C49 hafnium disilicide (001) [Cmcm], t$_{film}$ = 9.1 Å; PBE (remark: doubtful: it includes the strain energy of another functional's geometry); surface energy γ: 1.48 J m-2
ordered AlTe$_{0.5}$Se$_{0.5}$, neutral $\mathrm{Te_{Se}}$ center in a sheet, cell size N$_{atoms}$ = 36; PBE+D3(BJ); calculated largest energy gap near the Fermi level: 1.622 eV; calculated highest occupied to lowest unoccupied eigenvalue gap: 1.622 eV
ordered Hf$_{0.6}$Zr$_{0.4}$S$_{1.8}$Se$_{0.2}$ [Cm]; PBE0@PBE; calculated E$_g$ (direct): 2.575 eV
fcc gold, neutral $\mathrm{V_{Au}}$ center, 27-atom supercell, referenced to the pure elements; MACE-MPA-0 (machine-learned potential); E$_{form}$: 0.45 eV [measured: Au (fcc, Fm-3m): vacancy formation energy = 0.95 eV]
lanthanum copper oxysulfide (LaCuOS) [P4/nmm], (100) surface, t$_{film}$ = 6.0 Å; MACE-MPA-0 (machine-learned potential); surface energy γ: 0.78 J m-2
MgZnO2 [P3m1]; HSE06; calculated largest energy gap near the Fermi level: 3.517 eV; calculated highest occupied to lowest unoccupied eigenvalue gap: 3.517 eV [measured: Mg0.5Zn0.5O (alloy): band gap = 4.5 eV (film)]
ordered AgBr$_{0.5}$I$_{0.5}$ (100) [C2/m], t$_{film}$ = 12.8 Å; revPBE (remark: doubtful: it includes the strain energy of another functional's geometry); surface energy γ: 0.03 J m-2
CoNiGeSi (110) [Pmm2], t$_{film}$ = 4.4 Å; PBEsol; workfunction: 4.89 eV
VW intermetallic [Cmmm], (100) surface, t$_{film}$ = 9.3 Å; PBE; DOS near E$_F$ (about ±0.2 eV): 1.748 states/eV per atom
dhcp copper (0001), t$_{film}$ = 10.4 Å; PBEsol (remark: doubtful); DOS near E$_F$ (about ±0.2 eV): 0.333 states/eV per atom
Rb2KCrF6 [Fm-3m], (110) surface, 9.5 Å film; PBE; mean nearest-neighbor separation: 2.189 angstrom; distance between the top and bottom atomic planes of the slab: 8.748 angstrom; minimum atomic pair distance r$_{min}$: 1.897 angstrom
ordered GaTe$_{0.5}$Se$_{0.5}$ [R3m], isolated sheet, 1 ML; rVV10; formation energy from the elements: -0.35 eV per atom
Nb4AsP3 [Cc], Ge substituting for P (site 2 of 3), 1 in 12; PBEsol (remark: doubtful: it includes the strain energy of another functional's geometry); ΔE$_{sub}$: 1.61 eV
tungsten sulfoselenide (WSeS) [C2/m], neutral $\mathrm{V_{W}}$ center (site 1 of 2), 24-atom supercell, referenced to the pure elements; rev-vdW-DF2 (remark: doubtful: it includes the strain energy of another functional's geometry); E$_{form}$: 4.96 eV
In2NAs [P3m1], (11-20) surface, 5.8 Å film; PBE+D4 (remark: doubtful: it includes the strain energy of another functional's geometry); surface energy γ: 0.60 J m-2
ordered PtSSe$_{0.5}$Te$_{0.5}$ [Pm], $\mathrm{Bi_{Te}}$ center, 1-in-8 replacement; PBE+D3(BJ); cell parameter a: 4.773 angstrom; cell length b: 3.755 angstrom; unit-cell parameter c: 6.516 angstrom; average distance from the dopant site to its 3 nearest neighbors: 2.731 angstrom; volume change per atom: 0.546 %